Computed values

monoclinic Ga₂O₃, Be–Li complex (Be_Ga–Li_Ga), charge -2, spin 1/2, on the Ga site with 4 O at a mean 1.84 Å and the Ga site with 6 O at a mean 2.00 Å, about C1 symmetry, nucleus: Ga with 4 O at 1.82 to 1.86 Å, 3.57 Å from the atom with the most spin
functional: r2SCAN on HSE06 geometries
e²qQ/h for ⁶⁹Ga: -20.0 MHz
N↑ − N↓ in the atom's Voronoi cell: -0.001 electrons

rutile SnO₂ [No. 136], Ga–H complex (Ga_Sn–Hᵢ), charge +1, spin 1/2, about C1 symmetry, nucleus: Ga with 6 O at 1.88 to 2.25 Å, part of the defect, 2.25 Å from the atom with the most spin
functional: PBEsol on HSE06 geometries
e²qQ/h for ⁶⁹Ga: 17.2 MHz
N↑ − N↓ in the atom's Voronoi cell: -0.004 electrons

wurtzite GaN [P63mc], Rh on Ga's site, charge +1, spin 1/2, about C1 symmetry, nucleus: Ga with 4 N at 1.93 to 1.99 Å, 3.24 Å from the atom with the most spin
functional: HSE06
e²qQ/h for ⁶⁹Ga: 14.3 MHz
asymmetry parameter η: 0.17
N↑ − N↓ in the atom's Voronoi cell: 0.005 electrons
atomic s spin population ρs (PAW sphere): 0.002 electrons
site-projected net spin of p character (PAW sphere): 0.002 electrons
d-projected spin magnetization within the atom's PAW sphere: 0.001 electrons

InGaZnO4 [P2/m], Li on Zn's site next to interstitial F, Ga and Zn ordered in rows, charge -1, spin 1/2, about C1 symmetry, nucleus: Ga with 4 O at 1.82 to 1.87 Å, 1.82 Å from the atom with the most spin
functional: r2SCAN on HSE06 geometries
e²qQ/h for ⁶⁹Ga: -14.4 MHz
N↑ − N↓ in the atom's Voronoi cell: -0.008 electrons

alpha-Al2O3 [R-3c], Ga on Al's site next to Ga on Al's site, charge +1, spin 1/2, about C1 symmetry, nucleus: Ga with 5 O at 1.84 to 2.04 Å, part of the defect, 2.39 Å from the atom with the most spin
functional: DD-PBE0 on HSE06 geometries
e²qQ/h for ⁶⁹Ga: 24.2 MHz
N↑ − N↓ in the atom's Voronoi cell: 0.000 electrons